Computed values

| crystal | case | functional | remark | intrinsic switching field from the maximum slope of the energy path, forward [MV/cm] | intrinsic coercive field from max. dE/dP along the path, backward switching [MV/cm] |
|---|---|---|---|---|---|
| wz-AlN with a cation-site Y concentration of 33.3% | (0001) thin film, in-plane biaxial strain -1%, one Al32Y16N48 quasirandom supercell, homogeneous ferroelectric switching along the path through the planar h-BN-like configuration | PBEsol | the same calculation in r2SCAN+rVV10 missed its lab check; real films switch at far lower fields | 31.0 | 31.3 |
| Sr-doped polar orthorhombic (Pca2_1) HfO2 with Sr on 3.12% of cation sites, compensating vacancies on 1.56% and uncompensated vacancies on 3.12% of the O sites | stress-free, one SQS (Hf31SrO61), homogeneous switching, polar layers become spacers and spacers become polar | PBEsol | the same calculation in r2SCAN+rVV10 missed its lab check; real films switch at far lower fields | 14.5 | 10.3 |
| polar orthorhombic (Pca21) ZrO2 with Lu on 6.25% of the cation sites and compensating vacancies on 1.56% of the O sites | (001) film at 0% biaxial strain, one quasi-random Zr30Lu2O63 cell, uniform polarization reversal with the polar and spacer layers swapping roles | r2SCAN | the same calculation in r2SCAN+rVV10 missed its lab check; real films switch at far lower fields | 7.6 | 6.1 |
| Al-doped polar orthorhombic Hf0.25Zr0.75O2 (Pca2₁) with Al on 6.25% of cation sites and charge-compensating vacancies on 1.56% of O sites | stress-free, one SQS (Zr23Hf7Al2O63), homogeneous switching, polar layers become spacers and spacers become polar | r2SCAN+rVV10 | this method missed its lab check; real films switch at far lower fields | 6.5 | 3.6 |
| polar orthorhombic (Pca21) ZrO2 with Al on 6.25% of the cation sites and H on 3.12% of the anion sites | stress-free, one quasi-random Zr30Al2O62H2 cell, uniform polarization reversal with the polar and spacer layers swapping roles | LDA | the same calculation in r2SCAN+rVV10 missed its lab check; real films switch at far lower fields | 8.5 | 6.0 |
| GaN (wurtzite), Mg content 16.7% and Ti content 16.7% of cation sites | (0001) thin film, in-plane biaxial strain -2%, one Ga32Mg8Ti8N48 quasirandom supercell, homogeneous ferroelectric switching along the path through the planar h-BN-like configuration | r2SCAN | the same calculation in r2SCAN+rVV10 missed its lab check; real films switch at far lower fields | 38.4 | 37.9 |
| polar orthorhombic HfO2 (space group Pca2_1) with 6.25% of the cations replaced by Al and 6.25% by Nb | (001) film, -2% biaxial strain, Hf28Al2Nb2O64 SQS cell, homogeneous polarization switching with polar and spacer layers interchanged | r2SCAN | the same calculation in r2SCAN+rVV10 missed its lab check; real films switch at far lower fields | 17.0 | 14.9 |
| polar orthorhombic (Pca21) Hf0.5Zr0.5O2 with N on 3.12% of the anion sites and compensating vacancies on 1.56% of the O sites | (111) film at -2% biaxial strain, one quasi-random Hf16Zr16O61N2 cell, uniform polarization reversal with the polar and spacer layers swapping roles | r2SCAN+rVV10 | this method missed its lab check; real films switch at far lower fields | 9.3 | 6.7 |
| GaN (wurtzite), Zn content 25% and Ge content 25% of cation sites | σ = 0, Ga24Zn12Ge12N48 SQS (one configuration), homogeneous P reversal, wurtzite → h-BN-like → inverted wurtzite | r2SCAN+rVV10 | this method missed its lab check; real films switch at far lower fields | 40.7 | 39.7 |